Calculated properties

crystal, symmetry, method, result
Rb2SeBr4Cl2, I4/mmm, r2SCAN+rVV10, in-plane electron effective mass m*_ab 0.37 m_0; electron effective mass along [001] 0.63 m_0
zirconium disulphide, P6_3/mmc, r2SCAN+rVV10, in-plane electron effective mass m*_ab 0.52 m_0; electron effective mass along [001] 0.82 m_0
Ag2CuPt2O6, C2/m, r²SCAN, electron effective mass along a direction 5° from [100] 1.0 m_0; electron effective mass at 5° from the normal to the ab plane 1.6 m_0; electron effective mass along [010] 2.9 m_0
C9H12O3, P-1, r2SCAN+rVV10, effective electron mass at 4° to the [1−10] direction 1.9 m_0; effective electron mass at 2° to the [110] direction 4.4 m_0
Li4CrTi3S8, Cm, r²SCAN, electron effective mass along [010] 0.60 m_0; effective electron mass at 5° to the c direction 1.3 m_0; m_n* at 5° to the bc-plane normal 14 m_0
K3Mg2CdH9, P-3m1, r²SCAN, in-plane electron effective mass m*_ab 0.32 m_0; electron effective mass along [001] 0.34 m_0
LaAg5Cl8, I-4, r²SCAN, in-plane electron effective mass m*_ab 0.38 m_0; electron effective mass along [001] 0.34 m_0
K3TlBi2S6, C2/m, r2SCAN+rVV10, electron effective mass along [010] 0.67 m_0; electron effective mass along a direction 5° from [100] 0.72 m_0; electron effective mass at 5° from the normal to the ab plane 2.9 m_0
SmEr3S6, P2_1/m, r²SCAN, electron effective mass along [010] 0.40 m_0; electron effective mass at 8° from the normal to the ab plane 0.91 m_0; electron effective mass along a direction 8° from [100] 1.6 m_0
Na2AgRhBr6, R3, r2SCAN+rVV10, in-plane electron effective mass m*_ab 1.6 m_0; electron effective mass along [001] 0.91 m_0
CaMgP2Se6, R3, r2SCAN+rVV10, in-plane electron effective mass m*_ab 0.48 m_0
C12H16Cl3Cu3N4, P-1, r2SCAN+rVV10, effective electron mass at 6° to the [1−10] direction 5.7 m_0; effective electron mass at 22° to the [110] direction 8.1 m_0; electron effective mass at 9° from the normal to the ab plane 29 m_0